Calculated properties

Calculations on Mo/Mg(0001) (single adatom, B step, triangular microfacet) with transition-state theory on r2SCAN+rVV10 (remark: this method missed its lab check on barriers; the adatom is metastable, as it's lower once it enters or rearranges the surface; functionals disagree on its spin) yield a periphery-diffusion hopping rate per path along the foot of the step at 25 °C of 2.4e+09 s⁻¹, a periphery-diffusion hopping rate per path along the foot of the step at 100 °C of 8.7e+09 s⁻¹ and a periphery-diffusion hopping rate per path along the foot of the step at 250 °C of 3.8e+10 s⁻¹.

Calculations on a single Ni adatom at a B step (with a triangular microfacet) of Zr(0001) with transition-state theory on RPBE with PBEsol's prefactor (remark: the same calculation in r2SCAN+rVV10 missed its lab check on barriers; the adatom is metastable, as it's lower once it enters or rearranges the surface; the program warned about an electronic state; the slab's magnetism may be an artefact; only a scale, as the barrier is under 3 kT) yield a periphery-diffusion hopping rate per path along the foot of the step at 100 °C of 1.7e+11 s⁻¹, a periphery-diffusion hopping rate per path along the foot of the step at 250 °C of 3.5e+11 s⁻¹ and a periphery-diffusion hopping rate per path along the foot of the step at 400 °C of 5.1e+11 s⁻¹.

Calculations on a single Zn adatom at a close-packed step of V(110) with transition-state theory on RPBE with PBEsol's prefactor (remark: the same calculation in r2SCAN+rVV10 missed its lab check on barriers; the program warned about an electronic state; only a scale, as the barrier is under 3 kT) yield a periphery-diffusion hopping rate per path along the foot of the step at 400 °C of 1.7e+11 s⁻¹.

Calculations on a single In adatom at a close-packed step of Al(100) with transition-state theory on r2SCAN+rVV10 (remark: this method missed its lab check on barriers; only a scale, as the barrier is under 3 kT) yield a periphery-diffusion hopping rate per path along the foot of the step at 400 °C of 1.1e+11 s⁻¹.